bcc Mo(110) with one surface Mo vacancy per cell, 112 Å² surface cell by PBEsol + Boltzmann transport (remark: the same calculation in r2SCAN missed its lab check) -> diffuseness 1 - p of electron scattering (share of drift momentum lost, 0 if specular) 0.444, added resistivity times thickness per surface of a thick film (averaged over current directions) 4.55 μΩ cm nm, added resistivity times thickness per surface of a thick film (current along [001]) 4.93 μΩ cm nm, added resistivity times thickness per surface of a thick film (current along [1-10]) 4.18 μΩ cm nm, diffuse-scattering cross-section per defect 37.7 Å², rise in resistivity times thickness over the clean surface's, scaled to one defect per nm² 3.86 μΩ cm nm
amorphous In-Zn oxide (In:Zn = 2:1), In atom (bonded to 6 O; 3.84 Å from the defect) at interstitial H (charge -1; as a hydroxyl; nearest metals In at 2.3 Å, Zn at 2.3 Å, In at 2.4 Å, In at 2.5 Å and In at 2.9 Å) by LAK on r2SCAN geometries (remark: such values missed their lab check, which had only other elements; a learned potential made the glass; it may ionize in a larger cell; metals trap two of the electrons, and in HSE06 such forms are almost never as stable as charge +1; includes a lasting rearrangement of the glass) -> quadrupole coupling C_Q of ¹¹⁵In 253 MHz
gaseous Si(GeH3)(OMe)3⁻, doublet, anion of: (germyl)trimethoxysilane by ωB97X-D3(BJ) (remark: the ion is at best metastable) -> largest O-Si-O angle 107 degrees
H-terminated Si(001)-(2×1) apart from the reaction site, with one P atom in the nearest equivalent top-layer site not bonded to the reaction site, reaction Si2H6(g) → SiH3* + SiH3* (dissociative adsorption) at the two atoms of one dimer (bare Si and bare Si), no H on P, 2.36 nm² cell by transition-state theory on RPBE//r2SCAN+rVV10 (remark: r2SCAN+rVV10 missed its lab check on barriers) -> log10 of the rate of crossing the barrier in s⁻¹ (from the gas at 1 Torr, per free site, 400 °C) -2.9, log10 of the rate of crossing the barrier in s⁻¹ (from the gas at 1 Torr, per free site, 600 °C) -1.7, log10 of the rate of crossing the barrier in s⁻¹ (from the gas at 1 Torr, per free site, 800 °C) -0.9, log10 of the rate of crossing the barrier in s⁻¹ (from the gas at 1 Torr, per free site, 1000 °C) -0.3